Crystal, System, Method, Remark, ZPE correction to the forward barrier (H) [eV], ZPE correction to the forward barrier (D) [eV], "ΔE_ZPE,rev (H) [eV]", ZPE(transition state) − ZPE(final state) for deuterium [eV], "Change in reaction energy due to zero-point energy, for hydrogen [eV]", Reaction-energy shift from zero-point motion for ²H [eV]
undercoordinated As atom with a dangling bond and back bonds to two Ga and one In near the interface between Al2O3 and (110) In0.5Ga0.5As, "1.1 Å into the In0.5Ga0.5As from interface 2, the lower (110) face of In0.5Ga0.5As against Al2O3, total charge 0, reaction: As-H → bare As + H on a nearby anion", DFT (r2SCAN), "one path at one site in one model; an end point may not be fully relaxed; more than one step, with one saddle converged; the path dips below its start; only H's modes are counted; not checked against measurements", -0.080, -0.057, -0.154, -0.109, 0.074, 0.053